Crystal & Symmetry & System & Functional & Remark & Result \\
\hline
WNbC2 & Amm2 & - & DFT (LDA) & - & mean density of states in a window of roughly ±0.2 eV centred on E$_F$ 0.616 states/eV per atom \\
tetragonal RhMoNbTa & P4mm & - & SCAN & - & atomic volume 16.2 Å3/atom \\
tetragonal Ni$_2$ZrCd & P4/mmm & - & DFT (LDA) & - & lowest q = 0 optical phonon frequency ν$_{opt}$ (minus sign if imaginary) 106.3 1/cm \\
monoclinic Sr$_2$Sb$_2$O$_5$ & C2/m & - & DFT (LDA) & doubtful: it relaxed to a cell whose proportions differ from the given one's by over 8%; without LO-TO splitting & ω$_{max}$(Γ) 572 1/cm \\
orthorhombic TiHf$_2$GeO$_8$ & C222 & - & DFT (r2SCAN) & - & atomic volume 12.5 Å3/atom \\
BaZnIn & C2/m & - & OFR2 & - & computed E$_g$ 0.00 eV \\
tetragonal ordered Ba$_{0.5}$Sr$_{0.25}$Ca$_{0.25}$ & P4mm & - & r2SCAN+SOC & - & mean density of states in a window of roughly ±0.2 eV centred on E$_F$ 1.168 states/eV per atom; mean Fermi speed 2.181 10⁵ m/s \\
orthorhombic K$_2$TeS$_2$ & Cmc2$_1$ & at the lattice parameters of Rb$_2$TeS$_2$ & HISS & - & computed E$_g$ 2.31 eV \\
tetragonal Al$_3$AgRu$_4$Ti$_2$ & P4mm & - & r2SCAN+rVV10 & - & atomic volume 14.2 Å3/atom \\
orthorhombic CuRuZr$_4$ & Cmmm & - & PET-OMAD-S (machine-learned potential) & without LO-TO splitting & ω$_{max}$(Γ) 220 1/cm \\
spinel CdIn2O4 & Fd-3m & +2% biaxial strain in the (110) plane, other dimensions held & DFT (r2SCAN) & - & mean NN distance 2.212 Å; minimum first-shell coordination distance d$_{min}$ of O 2.205 Å; largest O–ligand distance in the first coordination shell 2.246 Å \\
tetragonal AlGa$_2$PBi$_2$ & I-4m2 & - & DFT (r2SCAN) & - & mean density of states in a window of roughly ±0.2 eV centred on E$_F$ 0.018 states/eV per atom \\